{"compound": "Ti2RhN", "space_group": "R-3m", "system": "(11-20) face, 4.4 Å film", "method": "HISS", "theoretical Eg [eV]": 0.00}
{"compound": "Ba2AuP", "space_group": "R-3m", "system": "(11-20) face, 9.3 Å film", "method": "HSE06", "theoretical Eg [eV]": 1.13}
{"compound": "AgBO2 (silver metaborate)", "space_group": "C2/c", "system": "(100) face, 8.7 Å film", "method": "HSE06", "theoretical Eg [eV]": 2.70}
{"compound": "BaTiO3 (BTO)", "space_group": "C2/m", "method": "r2SCAN+D3(BJ)-ATM", "theoretical Eg [eV]": 4.14, "expt.": "BaTiO3 (P4mm): band gap = 3.3 eV (n-type)"}
{"compound": "ZnCd7SeTe7", "space_group": "Pmm2", "method": "HSE06", "theoretical Eg [eV]": 1.35}
{"compound": "Ga6PSb5", "space_group": "C2", "method": "HLE17", "remark": "doubtful: the gap is so narrow that the bands may be crossed or inverted", "theoretical Eg [eV]": 0.04}
{"compound": "TiV2Ir", "space_group": "Ama2", "system": "(110) face, 7.8 Å film", "method": "vdW-DF-C09", "theoretical Eg [eV]": 0.00}
{"compound": "AcOH", "space_group": "R-3m", "system": "(10-10) face, 6.0 Å film", "method": "HISS", "theoretical Eg [eV]": 2.77}
{"compound": "Fr2HgF2Cl2", "space_group": "I4/mmm", "system": "(100) surface, 9.9 Å film", "method": "HISS", "theoretical Eg [eV]": 4.67}
{"compound": "Ga6PNAs3Sb", "space_group": "Pm", "method": "HSE12s", "theoretical Eg [eV]": 0.00}
{"compound": "CoCu8", "space_group": "I4/mmm", "system": "(100) surface, 11.3 Å film", "method": "HSE06", "theoretical Eg [eV]": 0.00}
{"compound": "Mg2TeS", "space_group": "Cmmm", "method": "GLLB-SC", "theoretical Eg [eV]": 4.42}
{"compound": "Fe2Ge", "space_group": "I4/mmm", "system": "(001) face, 11.6 Å film", "method": "HISS", "theoretical Eg [eV]": 0.00}
{"compound": "CaSnGe3O9", "space_group": "C2", "method": "r²SCAN", "theoretical Eg [eV]": 3.70}
{"compound": "YIr2O6", "system": "film with its surfaces parallel to the (11-20) planes, about 10 Å thick (on the ordered crystal's own axes)", "method": "MS-B86bl", "remark": "not the ground state", "theoretical Eg [eV]": 0.00}
{"compound": "Sc2Au4ZnGa", "space_group": "R-3m", "system": "(11-20) face, 11.5 Å film", "method": "HSE06", "theoretical Eg [eV]": 0.00}